Simulation summary

Cu self-diffusion along the Σ13 (510)[001] symmetric tilt grain boundary in fcc Cu by r2SCAN (remark: this method missed its lab check) -> formation energy of the Cu vacancy 0.30 eV, formation energy of the Cu self-interstitial 0.21 eV